{"compound": "Y2Ru3Rh", "space_group": "No. 166", "method": "r²SCAN", "mean atomic volume [Å3/atom]": 17.6}
{"compound": "KAc5Se8", "space_group": "No. 82", "method": "r2SCAN+rVV10", "mean atomic volume [Å3/atom]": 29.5}